First-principles data

1. Ga2Al2N3P in R3m, (11-20) surface, 8.2 Å film: BEEF-vdW electron affinity 4.12 eV
2. Ru5Ni3(11-20) in P-6m2, #187, film thickness 4.0 Å: r2SCAN+rVV10 density of states within about 0.2 eV of the Fermi level 1.663 states/eV per atom
3. Ca3GeN3 in R-3, #148, C incorporated on the N sublattice, 1 out of 12: r²SCAN calculated widest gap near the Fermi level 0.646 eV, calculated gap between filled and empty levels 0.000 eV
4. RbSrCl2Br in P4/mbm, #127: sX-LDA mean electron effective mass 0.40 electron masses
5. ScPt2Ag in I4/mmm, #139, Zr incorporated on the Sc sublattice, 1 out of 8: r²SCAN substitution energy 0.11 eV
6. CaAl4(100) in I4/mmm, #139, film thickness 4.3 Å: r²SCAN surface energy 0.94 J/m²
7. Fe2PdNi6 in C2/m, #12: PBEsol formation energy -0.04 eV per atom
8. HfTaSi, (001) slab, ~7 Å thick, indexed on the ordered crystal's axes: LDA work function 3.65 eV
9. LiBa2Sr2Bi3O12 in Fmmm, #69: TASK calculated band gap 1.55 eV
10. TaMo2(110) in P4/mmm, #123, film thickness 9.0 Å: vdW-DF3-opt1 work function 4.71 eV
11. CdHgTe2(001) in Pnma, #62, film thickness 6.0 Å: HSE12s calculated smallest direct gap 1.158 eV
12. SbTeBr in C2/m, neutral Br vacancy, 36-atom cell: r2SCAN+D3(BJ) mean outward shift of the defect site's first shell of neighbours -0.158 Å, largest shift of a host atom 0.239 Å
13. Ca2H3F in Pmc21: SevenNet-l3i5+D3(BJ) (machine-learned potential) bulk modulus 55 GPa
14. Cd4SeS3 in Amm2, #38: Stillinger-Weber (force field) bulk modulus 59 GPa
15. Ir2CoZn(110) in P4mm, #99, film thickness 7.6 Å: HSEsol (remark: doubtful) work function 4.96 eV
16. tetragonal double perovskite Ba2HoTaO6, F incorporated on the O sublattice (6-fold site), x_F = 16.7%: DD-RSH-CAM calculated gap between filled and empty levels 0.000 eV